Calculated properties

HISS predicts that the As_Si defect near the polar-face SiO₂/4H-SiC interface (2.5 Å into the amorphous SiO2 from interface 2, the C face, (000-1), of 4H-SiC against SiO2, at a site bonded to 1 C + 3 O) (remark: one site in one model; its depth differs with its charge; the same calculation in HSE06 missed its lab check) has a thermodynamic transition level ε(+1/0) relative to the 4H-SiC valence band maximum of 2.03 eV.